HSE06 at r2SCAN's lattice run on cubic GaAs, As–C complex (As_Ga–C_As), charge 0, C3v symmetry, local vibrational mode: the 2nd highest of 2 finished: harmonic vibrational frequency (64-site supercell, single k-point) = 465 1/cm
DD-PBE0 on HSE06 geometries run on c-Si, Pt–Na complex (Pt_Si–Na_i), charge 0, spin 1/2, about C1 symmetry, nucleus: Si with 1 Pt at 2.32 Å and 3 Si at 2.33 to 2.38 Å, 2.32 Å from the atom with the most spin (remark: the ground state is unsure; the isotropic part lacks core polarization) finished: Fermi-contact hyperfine coupling a for silicon-29 = -46.8 MHz, ²⁹Si dipolar hyperfine coupling T (A∥ = a_iso + 2T) = -10.9 MHz